amorphous InGaZnO4 cooled from the melt at 3 K/ps, O atom (bonded to 1 In, 1 Ga and 1 Zn; 3.76 Å from the defect) at interstitial H (charge -1; as a hydroxyl; nearest metals Zn at 2.3 Å, Zn at 2.5 Å, In at 2.6 Å, In at 2.6 Å and Ga at 3.0 Å); r2SCAN (remark: not checked against measurements; a learned potential made the glass; it may ionize in a larger cell; metals trap two of the electrons, and in HSE06 such forms are almost never as stable as charge +1; without the cell's charged background, about 0.2 eV higher per unit of positive charge; with the core hole its sign may differ); initial-state ΔBE(O 1s) vs. the O mean in the defect-free film: -0.72 eV; initial-state O 1s core-level shift (CLS) from the same atom's binding energy in the pristine structure: -0.07 eV
decomposition of surface-bound CH3CCH to surface-bound CH2CCH and hydrogen adatom on Mo(321); rev-vdW-DF2 (remark: this method missed its lab check); ETS − EIS, with the adsorbed reactant as initial state: 0.50 eV; saddle-point energy with respect to the gaseous reactant: -3.23 eV
(InF3)2(g) → 2 InF3(g); PBE0-D3(BJ)//ωB97X-D3(BJ) (remark: not checked against measurements); D_0: 1.97 eV
OH-terminated α-cristobalite SiO2(101) (4.9 single silanols/nm²), etch step (*NH)2(*O)SiF + HCl(g) → (*NH)(*O)SiClF···*NH2 (HCl adding across the Si-N back bond; NH in place of two of the site's O neighbours), 1.63 nm² cell; r²SCAN+rVV10 (remark: not checked against measurements); adsorption energy of the reactant in the initial state, negative when bound: -0.41 eV; ΔE from the separated reactants to the product: -0.06 eV
wurtzite AlN, Au_Al defect, charge -2; HSE06 (remark: from a small supercell, whose images affect the defect strongly); on-site force constant of Au along the softest direction: 4.2 eV/Å²; middle eigenvalue of the on-site force-constant matrix of Au: 4.2 eV/Å²; on-site force constant of Au along the stiffest direction: 8.2 eV/Å²
Rh in Fm-3m, cleavage through a sheet of Mg on Rh sites in the (111) plane, 4.0 Mg per nm² or 1 per 4 primitive cells of the plane, neutral cell, cut between atomic planes 2.19 Å apart; RPBE on rescaled r²SCAN geometries (remark: the same calculation in r2SCAN missed its lab check; may be of another magnetic state); E_seg per Mg atom (bulk → relaxed cleavage surface, negative values weaken cohesion): -0.33 eV; relative change in relaxed work of separation with respect to the pure crystal: -5.6 %
otherwise hydrogen-terminated Si(110) surface, reaction GeCl4(g) → GeCl3* + Cl* (dissociative adsorption) at two top atoms that surface each other across a trough (bare Si and bare Si), 1.25 nm² cell; RPBE//r²SCAN+rVV10 (remark: not checked against measurements); ΔE_ads before reaction (negative if bound): 0.21 eV; ΔE_rxn from the separated reactants to the product: -1.93 eV
adsorbate-free Ru(0001) surface, ordered monolayer of the amine C6H7N (R-NH2 → RNH2*, R = phenyl), 3.97 molecules per nm², 2 per cell; BEEF-vdW on rev-vdW-DF2 geometries (remark: this kind of calculation missed its lab check; such changes were mostly too negative); ΔWF upon coating: -2.16 eV
4H-SiC, Ti_Si-V_C, on the hexagonal site of C and the quasi-cubic site of Si, net spin 1 μB at charge +1 and 0 μB at charge 0; DD-r²SCAN (remark: the spin is unsure); ε(+/0) − Ev: 1.53 eV; Ec − ε(+/0): 1.97 eV
gas-phase dissociative electron attachment e⁻ + SnMe3(OCH2CF3) → SnMe3 + OCH2CF3⁻; r²SCAN-D4//ωB97X-D3(BJ) (remark: not checked against measurements); thermochemical threshold at 0 K: 1.16 eV
(11-20)-cut slab of B4 (wurtzite, P63mc) ZnO with 10 cationic layers and vacuum on both sides, at +2% biaxial strain, bare; r²SCAN+rVV10 (remark: not checked against measurements); effective co-ordination number of cation layer 1, counting inwards from each face and averaging the two: 3.0; effective co-ordination number of cation layer 2, counting inwards from each face and averaging the two: 4.0; effective co-ordination number of cation layer 3, counting inwards from each face and averaging the two: 4.0; effective co-ordination number of cation layer 4, counting inwards from each face and averaging the two: 4.0; effective co-ordination number of cation layer 5, counting inwards from each face and averaging the two: 4.0
Ca-Ta co-doped wurtzite AlN with 8.33% Ca and 4.17% Ta on the cation sites, stress-free, one quasi-random Al42Ca4Ta2N48 cell, single domain; r2SCAN (remark: not checked against measurements); stiffness matrix element C11: 340 GPa; stiffness matrix element C12: 133 GPa; stiffness matrix element C13: 115 GPa; stiffness matrix element C33: 302 GPa; stiffness matrix element C44: 105 GPa
suspended 5-cation-layer-thick membrane cut parallel to the (011) plane of polar orthorhombic HfO2 (Pmn2_1), indexed on a 3.4 × 5.1 × 3.8 Å cell, at +1.5% biaxial strain, bare; r²SCAN+rVV10 (remark: not checked against measurements); mean metal–ligand bond distance ⟨d⟩ in metal layer 1 numbered from the positive polar face: 2.124 angstrom; mean metal–ligand bond distance ⟨d⟩ in metal layer 2 numbered from the positive polar face: 2.129 angstrom; mean metal–ligand bond distance ⟨d⟩ in metal layer 3 numbered from the positive polar face: 2.131 angstrom; mean metal–ligand bond distance ⟨d⟩ in metal layer 4 numbered from the positive polar face: 2.129 angstrom; mean metal–ligand bond distance ⟨d⟩ in metal layer 5 numbered from the positive polar face: 2.124 angstrom
single Ru adatom on the Cu_0.75Ga_0.25 top layer of Cu(100); transition-state theory on RPBE with r²SCAN+rVV10's prefactor (remark: not checked against measurements; the added element's arrangement is assumed); adatom hop rate per path along the easy diffusion direction at 25 °C: 0.0075 s⁻¹; adatom hop rate per path along the easy diffusion direction at 100 °C: 6.7 s⁻¹; adatom hop rate per path along the easy diffusion direction at 250 °C: 15000 s⁻¹; adatom hop rate per path along the easy diffusion direction at 400 °C: 1.1e+06 s⁻¹
non-crystalline TiO2 with 4.1 surface OH groups per square nanometer, reaction [C4H9S]* + MoCl5 → Cl* + [C4H9S]MoCl4 at a full inhibitor layer of butanethiol (bound by BuSH + OH* → C4H9S* + H2O; 2.7 per nm²), less one molecule per cell,, 1.46 nm² cell, gas at 10 Pa; transition-state theory on HSE06-D3(BJ)//r²SCAN+rVV10 (remark: not checked against measurements; from a constrained structure, not a true saddle; in the adsorbed product the ligand only bridges to the surface; one patch of a glass that a learned potential made; the products lie above the transition state; the separated products may be too high; with estimated vibrations); log₁₀ of the net reaction rate per surface site (s⁻¹) at 250 °C, side reactions ignored: 4.1; log₁₀ of the net reaction rate per surface site (s⁻¹) at 400 °C, side reactions ignored: 4.1; log₁₀ of the net reaction rate per surface site (s⁻¹) at 550 °C, side reactions ignored: 4.0
CHNH(ads) → CH(ads) + NH(ads) on mixed-terminated (Al/Ni) NiAl(110); r²SCAN+rVV10//rev-vdW-DF2 (remark: not checked against measurements); ΔEr (each adsorbed species calculated separately): -0.37 eV
W(110) (clean surface), reaction Zr(NMe2)4 → C8H23N4Zr* + H* (by C-H scission; Zr(NMe2)4 = tetrakis(dimethylamido)zirconium) at a full inhibitor layer of butanethiol (bound by BuSH → C4H9* + S* + ½ H2; 2.7 per nm²), 1.48 nm² cell, gas at 10 Pa; transition-state theory on rev-vdW-DF2//r²SCAN+rVV10 (remark: not checked against measurements; with estimated vibrations); Arrhenius activation energy Ea with the adsorbed state as initial state, T = 250 °C: 0.34 eV; log10 k_fwd (k_fwd in s⁻¹, adsorbed reactant) at 250 °C: 4.7; log10 kr (reverse reaction, kr in s⁻¹) at 250 °C: 9.1; log10 of the reaction probability at 250 °C: -10.4
gaseous dichlorodioxomolybdenum (MoO2Cl2), Mo atom (bonded to 2 O and 2 Cl), isolated molecule; r²SCAN on r²SCAN+rVV10 geometries; ground-state QTAIM charge of Mo: 2.43 e; final-state Bader charge of Mo, including the core-hole charge: 2.15 e
β-Si3N4(0001) surface with 6.0 NH2 and 6.0 NH groups per nm², surface N atom (bonded to 2 Si, and to Hf of the adsorbate; 1.5 Å below the adsorbate-free surface's top heavy atom) beside the adsorbed product of the step N-H* + HfBr4 → N-HfBr3* + HBr, coverage 0.67 per nm²; HSE06 ΔSCF on r²SCAN+rVV10 geometries (remark: its lab check passed, but had no case like this; the product may have lower forms); N 1s BE (vs. E_vac of the adsorbate-free surface, one-point calibration to experiment): 399.93 eV; ΔEB(N 1s) relative to the substrate line: -0.50 eV
the aqueous cleavage of the Si-O bond of Si(OH)2-O in the ring Si(OH)2O(SiH2O)4 (a cluster model of SiO2) by HF2⁻, 3 further explicit waters, etchant at 1 mol/L, associative path; LC-ωPBE-D3(BJ)/SMD//B3LYP-D4 (remark: this method missed its lab check); free energy of the product complex with respect to the isolated reactants at 25 °C: 14.0 kJ/mol
alpha-Al2O3 in R-3c, O_i defect, charge -1, spin 1/2, about C2 symmetry, nucleus: Al with 6 O at 1.82 to 2.02 Å, 3.95 Å from the atom with the most spin, mean of 2 alike; r²SCAN on HSE06 geometries (remark: this charge is never the stable one; the isotropic part lacks core polarization); isotropic hyperfine parameter a for ²⁷Al: 10.6 MHz; ²⁷Al dipolar hyperfine coupling b (A∥ = a_iso + 2b): 1.14 MHz
fluorite-type CoSi2, Au_Co-V_Co, in the lowest form on its migration path; RPBE (remark: not checked against measurements); algebraically smallest eigenvalue of Pij, the elastic dipole tensor (positive if the crystal expands): 5.6 eV; second-largest principal component of the elastic dipole tensor (positive if the defect expands the lattice): 8.0 eV; highest principal component of the elastic dipole tensor, P_max (positive for expansion of the host): 8.8 eV